| compound | space group | functional | remark | unit-cell parameter a [Å] | c-axis length [Å] | experiment |
|---|---|---|---|---|---|---|
| Ag1 In1 Zn1 | P3m1, no. 156 | DFT-r2SCAN | - | 3.127 | 6.735 | - |
| Al1 La3 Mn1 S7 | P63, no. 173 | DFT-HSE06 | not the ground state | 10.22 | 6.111 | a = 10.224, c = 6.02 Å |